Ni2PdIn3 (Cmmm) (at 3 GPa) was studied in PBEsol, where its volume per atom equals 17 Å³ per atom.

KCrH3 (Pm-3m) was studied in r2SCAN, where its magnetization M equals 0.8 μ_B/atom.

Within r2SCAN, Ca3Ga8 (Immm) is found to have a lattice parameter a of 4.266 Å, a unit cell dimension b of 4.295 Å, a cell length c of 25.49 Å, a ρ_calc of 4.821 g/cm3 and an average nearest-neighbor distance of 2.690 Å.

HfMoN (P3m1) (on the lattice of HfMoC) was studied in PBE, where its electronic DOS in a window of about ±0.2 eV centered on the Fermi energy equals 0.347 states/eV per atom and its Fermi velocity averaged over the Fermi surface equals 5.549 10⁵ m/s.